First-principles data

We ran r²SCAN+rVV10 on initially bare Ni(100), after adsorbing 16.7 H per nm² (0.96 nm² cell) (remark: this method missed its lab check on level shifts) and found that its φ is 5.04 eV and its work-function difference, modified minus unmodified surface is -0.01 eV.
When a free-standing 0.71 nm thick (100) film of CoSi2 (Fm-3m) (5 atomic layers, both faces Si-terminated, with 7.1 Cl atoms/nm² adsorbed in an ordered layer on the top face) is calculated with PBEsol on rescaled r²SCAN geometries (remark: this method missed its lab check on elements' work functions), the average work function of the top and bottom surfaces is 5.09 eV.
We ran PBEsol on rescaled r²SCAN geometries on a free-standing 0.68 nm thick (110) film of MoSi2 (I4/mmm) (3 atomic layers, with 5.6 F atoms/nm² adsorbed in an ordered layer on the top face) (remark: this method missed its lab check on elements' work functions) and found that its average work function of the top and bottom surfaces is 4.92 eV.
When an isolated 0.64 nm thick (100) slab of cubic TiN (Fm3̄m) (3 atomic layers, with 5.6 H atoms/nm² adsorbed in an ordered layer on the top face) is calculated with RPBE on rescaled r²SCAN geometries (remark: this method missed its lab check on elements' work functions), the average work function of the top and bottom surfaces is 3.99 eV.
We ran r²SCAN+rVV10 on one Bi atom on free-standing graphene with a single C vacancy whose 3 rim atoms are replaced by N (where it lands, in a periodic sheet of 71 atoms) and found that its WF, atom side is 3.97 eV.
We ran rev-vdW-DF2 on a Cp overlayer on the (111) face of rhodium (1.01 nm² cell) and found that its Φ(θ = 1.0 nm⁻²) is 4.56 eV, its mean net charge per adsorbate from Bader analysis, coverage 1.0 per nm² is -0.13 e, its Φ(θ = 2.0 nm⁻²) is 4.02 eV, its mean net charge per adsorbate from Bader analysis, coverage 2.0 per nm² is -0.21 e, its Φ(θ = 3.0 nm⁻²) is 3.74 eV and its mean net charge per adsorbate from Bader analysis, coverage 3.0 per nm² is -0.28 e.
We ran rev-vdW-DF2//r²SCAN+rVV10 on a slab of Mo(110) with preadsorbed O (0.50 ML, 2×1 pattern, threefold hollow positions) and 7.2 Cl atoms subsequently adsorbed per nm² (1.12 nm² cell) (remark: a rebuilt layer, which a real surface needn't reach; r2SCAN+rVV10 missed its lab check on level shifts) and found that its φ is 5.25 eV and its work-function difference, modified minus unmodified surface is -0.08 eV.
When an isolated 5.01 nm thick (100) slab of cubic Cu (Fm3̄m) (28 atomic layers) is calculated with RPBE on rescaled r²SCAN geometries (remark: this method missed its lab check on elements' work functions), the WF is 4.31 eV.